When the reaction [C6H6N]* + ZnEt2 → Et* + [C6H6N]ZnEt (ZnEt2 = diethylzinc) at a full inhibitor layer of aniline (bound by aniline + OH* → C6H6N* + H2O; 4.2 per nm²), less one molecule per cell, on amorphous HfO2 with 6.7×10¹⁴ OH/cm² (1.19 nm² surface unit cell, gas-phase pressure of 10 Pa) is calculated with transition-state theory on HSE06-D3(BJ)//r²SCAN+rVV10 (remark: not checked against measurements; no saddle was found; one patch of a glass that a learned potential made; the products lie above the transition state; with estimated vibrations), the log₁₀ of the net reaction rate per surface site (s⁻¹) at 150 °C, side reactions ignored is -10.9, the log₁₀ of the net reaction rate per surface site (s⁻¹) at 250 °C, side reactions ignored is -8.1 and the log₁₀ of the net reaction rate per surface site (s⁻¹) at 350 °C, side reactions ignored is -6.1.

When the reaction HfCp(OMe)3 → Hf(C5H5)(OMe)2* + OMe* (HfCp(OMe)3 = (cyclopentadienyl)trimethoxohafnium) at a full inhibitor layer of aniline (bound by aniline → C6H6N* + ½ H2; 5.4 per nm²), less one molecule per cell, on Cu(111) (clean surface) (1.48 nm² surface unit cell, gas-phase pressure of 10 Pa) is calculated with transition-state theory on optB88-vdW//r²SCAN+rVV10 (remark: not checked against measurements; a structure isn't fully relaxed; from a constrained structure, not a true saddle; the final products' energy is unknown; with estimated vibrations), the log₁₀ of the net reaction rate per surface site (s⁻¹) at 150 °C, side reactions ignored is -26.0, the log₁₀ of the net reaction rate per surface site (s⁻¹) at 250 °C, side reactions ignored is -21.8 and the log₁₀ of the net reaction rate per surface site (s⁻¹) at 350 °C, side reactions ignored is -18.9.

When the reaction RuCp2 → Ru(C5H5)* + C5H5* (RuCp2 = bis(cyclopentadienyl)ruthenium) on W(110) with a (2×1) array of threefold-coordinated O adatoms at a coverage of 0.5 ML (1.13 nm² surface unit cell, gas-phase pressure of 10 Pa) is calculated with transition-state theory on rev-vdW-DF2//r²SCAN+rVV10 (remark: this method missed its lab check on sticking probabilities; a lower path may exist; the product can fall back, so it assumes a further step that takes 1 s; the saddle may be that of another motion; with estimated vibrations), the log₁₀ of the net reaction rate per surface site (s⁻¹) at 150 °C, side reactions ignored is -11.9, the log₁₀ of the net reaction rate per surface site (s⁻¹) at 250 °C, side reactions ignored is -10.5, the log₁₀ of the net reaction rate per surface site (s⁻¹) at 350 °C, side reactions ignored is -10.8 and the log₁₀ of the net reaction rate per surface site (s⁻¹) at 450 °C, side reactions ignored is -11.1.

We ran transition-state theory on optB88-vdW//r²SCAN+rVV10 on the reaction O-[C3H9Si]* + AlHMe2 → O-AlHMe* + [C3H9Si]Me (AlHMe2 = hydridodimethylaluminium) at a full inhibitor layer of (dimethylamino)trimethylsilane (bound by SiMe3(NMe2) + H* → SiC3H9* + C2H7N; 2.8 per nm²) on amorphous SiO2 with 4.1×10¹⁴ OH/cm² (1.45 nm² surface unit cell, gas-phase pressure of 10 Pa) (remark: not checked against measurements; one patch of a glass that a learned potential made; the slab has a lower form; with estimated vibrations) and found that its log₁₀ of the net reaction rate per surface site (s⁻¹) at 150 °C, side reactions ignored is -9.5, its log₁₀ of the net reaction rate per surface site (s⁻¹) at 250 °C, side reactions ignored is -8.1 and its log₁₀ of the net reaction rate per surface site (s⁻¹) at 350 °C, side reactions ignored is -7.1.

When the reaction Mo(CO)6 → Mo(CO)5* + CO* at a full inhibitor layer of benzotriazole (bound by benzotriazole → C6H4N3* + ½ H2; 5.0 per nm²), less one molecule per cell, on bare TiN(100) slab (1.78 nm² surface unit cell, gas-phase pressure of 10 Pa) is calculated with transition-state theory on r²SCAN+rVV10 (remark: not checked against measurements; a higher saddle may lie on the way; a structure isn't fully relaxed; with estimated vibrations), the log₁₀ of the net reaction rate per surface site (s⁻¹) at 150 °C, side reactions ignored is -38.9, the log₁₀ of the net reaction rate per surface site (s⁻¹) at 250 °C, side reactions ignored is -31.8 and the log₁₀ of the net reaction rate per surface site (s⁻¹) at 350 °C, side reactions ignored is -27.2.